We ran vdW-DF on rock-salt zirconium mononitride (No. 225) (+3% biaxial strain in the (110) plane) (remark: without LO-TO splitting) and found that its highest Γ-point phonon frequency is 440 cm-1. When Ti2ZnSn (Pmmm) (at 6 GPa) is calculated with PBEsol (remark: without LO-TO splitting), the highest Γ-point phonon frequency is 287 cm-1.